Computed values

compound, symmetry, functional, Re(ε) at 633 nm, ε_2 at 633 nm
Pd2Ag4Au3, No. 12, r2SCAN meta-GGA, -8.7, 12
Ni2GaTe3, No. 164, r2SCAN+rVV10, -8.6, 22
Zr2ZnIn3, No. 65, r2SCAN meta-GGA, 6.7, 21
Ni2IrSi, No. 69, r2SCAN meta-GGA, 2.4, 26
Pd2PtCd, No. 65, r2SCAN meta-GGA, -11, 17
Sc4RuIr, No. 123, r2SCAN meta-GGA, -1.6, 15
Ru2NbIn, No. 225, r2SCAN meta-GGA, 31, 28
ZrRhPtZn, No. 119, r2SCAN meta-GGA, 8.2, 24
La2AgAu3Si4, P-4m2, r2SCAN meta-GGA, 4.2, 19
SrPdAgSi2, No. 119, r2SCAN meta-GGA, -6.1, 10
YFeSi3, No. 107, r2SCAN meta-GGA, 4.0, 29
Sc6Ir5Sn, No. 71, r2SCAN meta-GGA, -5.5, 9.7
Sr3Au2Ga4, No. 12, r2SCAN meta-GGA, -10, 13
Ni2Nb9S6, No. 189, r2SCAN meta-GGA, 6.1, 19
HfZrAu2Ga2, P-6m2, r2SCAN meta-GGA, 14, 26
MgIr2Sn, No. 225, r2SCAN meta-GGA, 3.3, 16
Zr2Ni2Zn, No. 127, r2SCAN meta-GGA, 0.12, 20
NdMg12, No. 139, r2SCAN meta-GGA, -26, 24
La4RuPd3, Pmm2, r2SCAN meta-GGA, 0.85, 20
LaPt2ZnGa2, P-3m1, r2SCAN meta-GGA, -2.5, 14
Zr2MnAl, No. 123, r2SCAN meta-GGA, -8.8, 20
ordered Ga0.1875Al0.8125, No. 38, r2SCAN meta-GGA, -60, 31
HfTa4Mo5, No. 123, r2SCAN meta-GGA, -3.0, 15
BaNi2Sn2, No. 129, r2SCAN meta-GGA, -4.0, 10